DFT results

Sc2YMgO (#123) by PBEsol → resistivity times mean free path, ρλ (in the basal plane) 20.09 10⁻¹⁶ Ω m², resistivity times mean free path, ρλ (along c) 17.46 10⁻¹⁶ Ω m², Poisson's ratio (Hill average) 0.227, longitudinal speed of sound in a polycrystal 6.407 km/s, transverse speed of sound in a polycrystal 3.808 km/s, elastic Debye temperature 470.7 K
Au2Mo3Ti3 (#155) by r2SCAN+rVV10 → density of states within about 0.2 eV of the Fermi level 0.949 states/eV per atom
Ta5NbC2N4 (Amm2) by PBEsol → bulk modulus 310 GPa
ordered Ba3In0.5Ga0.5O5 (#121), under biaxial strain of +1.5% in the (001) plane by PBEsol (remark: without LO-TO splitting) → top optical phonon 616 cm⁻¹
zinc monoxide (#186), under biaxial strain of -1% in the (11-20) plane by HSE06 → lowest optical phonon at the zone centre (negative if imaginary) 31.44 cm⁻¹
ordered Al0.75In0.25As (#215), pressure: 1.5 GPa by r2SCAN0 → theoretical smallest direct gap 3.012 eV
YZrCu2Sn2 (P-6m2) by optB88-vdW → volume 20.5 Å³ per atom
Rb2MgC2O6 (R-3m) by r2SCAN → density 3.639 g/cm³, mean distance to the nearest neighbour 1.647 Å, lattice constant a 5.229 Å, lattice constant c 18.22 Å, mean distance from the Rb site to its 6 nearest neighbours 2.827 Å